r2SCAN+rVV10 predicts that NaLiBi2Te4 [Pmma, #51] (2 + 2 superlattice) (remark: doubtful: differences from other cells or methods may come from unequal k-meshes, smearings or other settings) has a hole conductivity effective mass (directional harmonic mean) of 0.592 mₑ.